First-principles data

## Sn₂Ag₃Ni₃ in R3̄m, (112̄0) face, 10.9 Å thick
DFT (PBEsol) results
near-Fermi-level density of states (DOS, window half-width ≈ 0.2 eV): 0.546 states/eV per atom